Computed values

crystal	case	functional	remark	quadrupole coupling C_Q of ¹⁷O [MHz]
low-density a-InGaZnO<sub>4</sub> (ρ = 5.24 g/cm³)	O atom (bonded to 2 In and 1 Ga at 1.84 to 2.10 Å), undefected host, quenched structure no. 6	LAK on r2SCAN geometries	such values missed their lab check; a learned potential made the glass	4.82